{"compound": "non-crystalline In–Ga–Zn oxide with [In]:[Ga]:[Zn] = 2:2:1", "system": "O atom (bonded to 2 Ga and 2 Zn; 3.89 Å from the defect) at interstitial H (charge +1; as a hydroxyl; nearest metals Ga at 2.3 Å, Ga at 2.5 Å, Zn at 2.6 Å, In at 2.7 Å and Zn at 3.2 Å)", "method": "HSE06 on r2SCAN geometries", "remark": "such values missed their lab check; a learned potential made the glass", "nuclear quadrupole coupling constant C_Q of ¹⁷O [MHz]": -3.31}